Crystal  Symmetry  System  Functional  Remark  Result
Ca$_{2}$NbO$_{4}$  I4/mmm  -  PBEsol  -  density of states within about 0.2 eV of the Fermi energy 0.375 states/eV per atom
V$_{2}$CuGa  Ama2  -  r2SCAN  -  density of states within about 0.2 eV of the Fermi energy 0.858 states/eV per atom
BaSbAs  P2$_{1}$/m  -  PBEsol  doubtful  density of states within about 0.2 eV of the Fermi energy 0.317 states/eV per atom
W3Se4Te2  Cm  at 4.5 GPa  rev-vdW-DF2  -  density of states within about 0.2 eV of the Fermi energy 0.439 states/eV per atom
NaNdO$_{2}$  R-3m  -  PBEsol  -  density of states within about 0.2 eV of the Fermi energy 1.071 states/eV per atom; average electron speed at the Fermi level 0.908 10⁵ m/s; spin polarization near E$_{F}$ 100 %; max. atomic spin moment m$_{s}$ 2.840 Bohr magnetons
Zr3Pt2Si4  C2/m  +1.5% biaxial strain in the (010) plane, other dimensions held  r2SCAN  -  density of states within about 0.2 eV of the Fermi energy 0.283 states/eV per atom; ΔE vs. the undeformed cell 8.534 meV atom⁻¹; mean in-plane stress (negative in compression) 5.244 GPa
YZrPt$_{2}$  P4/mmm  -  AM05  -  density of states within about 0.2 eV of the Fermi energy 0.886 states/eV per atom; average electron speed at the Fermi level 4.284 10⁵ m/s
Ca$_{2}$PbBiO$_{6}$  R3  -  HSE06  -  density of states within about 0.2 eV of the Fermi energy 0.144 states/eV per atom
GdCr$_{2}$Ge$_{2}$  I4/mmm  -  r2SCAN+SOC  -  density of states within about 0.2 eV of the Fermi energy 0.394 states/eV per atom; max. atomic spin moment m$_{s}$ 6.812 Bohr magnetons; largest single-atom μ$_{orb}$ (magnitude) 0.019 Bohr magnetons
YScTi$_{2}$V$_{2}$Ir$_{4}$  C222  -  PBEsol  -  density of states within about 0.2 eV of the Fermi energy 0.758 states/eV per atom
Nb$_{6}$Cr$_{2}$Sn  Imm2  -  LDA  -  density of states within about 0.2 eV of the Fermi energy 1.046 states/eV per atom
Ti$_{5}$Mn$_{3}$  P4/mmm  lattice fixed to that of Zr$_{5}$Mn$_{3}$  PBEsol  doubtful  density of states within about 0.2 eV of the Fermi energy 0.964 states/eV per atom; spin polarization near E$_{F}$ 48.14 %; max. atomic spin moment m$_{s}$ 0.608 Bohr magnetons